DFT results

Cs2BaSn2Te4 (space group C2/m), neutral Sn-on-Te antisite (7-fold site), 27-atom cell, from the pure elements / PET-OMat-S (machine-learned potential) / E_form 2.7 eV
VNi2Si3 (space group P-4m2), neutral interstitial carbon atom (C_i), 24-atom supercell, elemental reference states / r2SCAN meta-GGA (remark: doubtful: it includes the strain energy of another functional's geometry) / E_form 1.6 eV
Sn3Ge3STe5 (space group P1), neutral sulfur-on-tin antisite (SSn) (next to 2 S and 4 Te), 24-atom supercell, elemental reference states / PET-MAD-S 1.6 (machine-learned potential) / E_form 1.1 eV
Mg3Zn4S2Se5 (space group R3m), neutral Mg vacancy (next to 1 S and 3 Se), 42-atom cell, from the pure elements / r2SCAN+D3(BJ) (remark: doubtful: it includes the strain energy of another functional's geometry) / E_form 5.6 eV
In5Ga3As5Sb3 (space group Cm), neutral As-on-Ga antisite (site 2 of 3), 48-atom cell, from the pure elements / PET-OMat-S (machine-learned potential) / E_form 1.1 eV
MgYPd5P2 (space group P4/mmm), neutral palladium monovacancy (VPd) (14-fold site), 36-atom supercell, elemental reference states / SevenNet-0 (machine-learned potential) / E_form 1.1 eV
PdCu4Sb (space group F-43m), neutral copper monovacancy (VCu), 24-atom supercell, elemental reference states / r2SCAN meta-GGA / E_form 0.6 eV
HfSnPtSe6, neutral hafnium-on-tin antisite (HfSn) in a sheet, 36-atom supercell, elemental reference states / r2SCAN+D3(BJ)-ATM / E_form -3.3 eV
Hf5ZrC3N3 (space group P3m1), neutral nitrogen monovacancy (VN) (site 1 of 3), 36-atom supercell, elemental reference states / r2SCAN meta-GGA (remark: doubtful) / E_form 3.5 eV
Ti2MoAlC2 (space group P6_3mc), neutral aluminum monovacancy (VAl), 48-atom supercell, elemental reference states / DFT (PBEsol) / E_form 3.2 eV
TiPd14Sn (space group P4/mmm), neutral Pd vacancy (site 5 of 5), 32-atom cell, from the pure elements / HSE06 hybrid DFT (remark: doubtful: it includes the strain energy of another functional's geometry) / E_form 1.4 eV
In3Ga4P4As3 (space group R3m), neutral Ga vacancy (next to 4 As), 42-atom cell, from the pure elements / r2SCAN+D3(BJ) (remark: doubtful: it includes the strain energy of another functional's geometry) / E_form 2.8 eV
Pd2AgB (space group R3m), neutral silver monovacancy (VAg), 28-atom supercell, elemental reference states / PET-OMAD-S (machine-learned potential) / E_form 1.2 eV
ordered In0.25Al0.75P (space group R3m), neutral aluminum monovacancy (VAl) (site 1 of 3), 32-atom supercell, elemental reference states / vdW-DF-cx (remark: doubtful: it includes the strain energy of another functional's geometry) / E_form 4.7 eV
ZrTi2N (space group Cmmm), neutral titanium monovacancy (VTi), 36-atom supercell, elemental reference states / MACE-MPA-0 (machine-learned potential) / E_form 3.0 eV
Bi2AsSe (space group R-3m), neutral bismuth monovacancy (VBi), 28-atom supercell, elemental reference states / LAK (remark: doubtful: it includes the strain energy of another functional's geometry) / E_form -1.5 eV
Au2AgIn2 (space group Pmmn), neutral native indium interstitial (In_i), 30-atom supercell, elemental reference states / HSE06 hybrid DFT (remark: doubtful: it includes the strain energy of another functional's geometry) / E_form 0.6 eV
Ga3B2P5 (space group R3m), neutral gallium monovacancy (VGa) (site 1 of 3), 30-atom supercell, elemental reference states / WC (remark: doubtful: it includes the strain energy of another functional's geometry) / E_form 2.3 eV
ordered Sn0.5Ge0.5Te (space group Fdd2), neutral tin-on-germanium antisite (SnGe), 32-atom supercell, elemental reference states / MACE-MPA-0 (machine-learned potential) / E_form -0.4 eV
MgYIr4 (space group F-43m), neutral yttrium-on-iridium antisite (YIr), 24-atom supercell, elemental reference states / WC (remark: doubtful: it includes the strain energy of another functional's geometry) / E_form 0.8 eV
In2TiO5 (space group Cmcm), neutral oxygen monovacancy (VO) (4-fold site), 32-atom supercell, elemental reference states / r2SCAN+D3(BJ)-ATM / E_form 4.2 eV
Ga3AlPSb3 (space group Pmm2), neutral phosphorus monovacancy (VP), 32-atom supercell, elemental reference states / SCAN+rVV10 (remark: doubtful: it includes the strain energy of another functional's geometry) / E_form 3.4 eV
ordered In0.75Ga0.25N (space group I-42m), neutral native gallium interstitial (Ga_i), 32-atom supercell, elemental reference states / r2SCAN+D3(BJ) / E_form 5.6 eV
InGa4AlN6 (space group R3), neutral Al-on-Ga antisite (site 2 of 2), 24-atom cell, from the pure elements / HSE06 hybrid DFT / E_form -1.9 eV